Within a constant relaxation time in r2SCAN with spin-orbit coupling, SrCd2Sb2 (strontium cadmium antimonide) in P-3m1 (temperature: 300, doping: 20) is found to have a Seebeck coefficient with 10²⁰ electrons per cm³ at 300 K from the bands alone of -39 μV/K and a Seebeck coefficient with 10²⁰ holes per cm³ at 300 K from the bands alone of 79 μV/K.
Within a hydrogen-like model (on r2SCAN+rVV10's band mass), Sb on Te's site in ZnTe in P6422 (remark: a hydrogen-like estimate) is found to have a defect's acceptor level, above the valence-band top of 0.02 eV and a defect's deepest level, from the nearer band edge of 0.02 eV.
Within r2SCAN meta-GGA, the (110) surface of Cu8Sn in I4/mmm (remark: on the Cu side of (110), next to Cu) is found to have a barrier to splitting gaseous CH4 in r2SCAN of 1.396 eV, an energy of CH4's fragments side by side in r2SCAN of 0.75 eV and a transition-state energy for splitting CH4 in r2SCAN of 1.40 eV.
Within r2SCAN+U+rVV10, Ti2V4O9 (titanium vanadium oxide) in P-3c1 is found to have a bulk modulus of 215 GPa.
Cu6MnWSe8 (copper manganese tungsten selenide) in F-43m was studied in r2SCAN+rVV10, where its density equals 6.13 g/cm³, its energy above competing phases equals 13 meV/atom, its cohesive energy equals 4.00 eV/atom and its states at Fermi level equals 0.12 per eV per atom.
Hf5Si4C in P4_12_12 (nonmagnetic calculation) was studied in r2SCAN meta-GGA, where its density equals 9.88 g/cm³, its cohesive energy equals 6.41 eV/atom and its states at Fermi level equals 0.258 per eV per atom.
Within DFT (PBEsol), InTaS2 (indium tantalum sulfide) in P-6m2 is found to have an energy of formation of -0.9 eV per atom.
The (11-20) face of calciotantite (CaTa4O11) was studied in r2SCAN meta-GGA, where its ionization potential equals 7.4 eV.
An interstitial nitrogen atom (N(i)) in CuAu-ordered InGaSb2 was studied in a hydrogen-like model (on r2SCAN+rVV10's band mass) (remark: a hydrogen-like estimate), where its defect's donor level by HSE06, below the conduction-band bottom equals 0.00 eV and its defect's deepest level by HSE06, from the nearer band edge equals 0.00 eV.
Within the study of doping limits (r2SCAN, against HSE06's band edges), Cu3PS4 in Pmn2_1 is found to have a n-type doping limit below the conduction-band bottom of 1.071 eV and a p-type doping limit above the valence-band top of -1.14 eV.
Within r2SCAN+rVV10, Zr4GeTe5 in C2/m is found to have a density of 6.52 g/cm³, an energy above competing phases of 30 meV/atom, a cohesive energy of 5.07 eV/atom and a states at Fermi level of 0.40 per eV per atom.
LiAg7Al8O16 (lithium silver aluminum oxide) in P-6m2 was studied in HSE06 hybrid DFT, where its volume equals 11 Å³ per atom.
Within r2SCAN meta-GGA, the (101) face of ZrPdSb (zirconium palladium antimonide) in Pnma is found to have a surface energy of 1.2 J/m².
The (30-32) face of Zr3Cu3Sn3H2 (zirconium copper tin hydride) in P-62m was studied in RPBE, where its adsorption energy of O by RPBE equals -1.15 eV.
intermetallic Sc4HfCo5 in P4/mmm was studied in r2SCAN meta-GGA, where its density equals 6.97 g/cm³, its energy above competing phases equals 5 meV/atom, its cohesive energy equals 4.94 eV/atom and its states at Fermi level equals 0.35 per eV per atom.
Within r2SCAN, quasi-harmonic to first order, FeB-type HfSi in Pnma is found to have a mean linear thermal expansion at 300 K by r2SCAN of 7.5 10⁻⁶/K, a mean linear thermal expansion from 300 to 1000 K by r2SCAN of 8.1 10⁻⁶/K, a mean Grüneisen parameter at 300 K by r2SCAN of 1.61 and a thermal pressure coefficient at 300 K by r2SCAN of 3.49 MPa/K.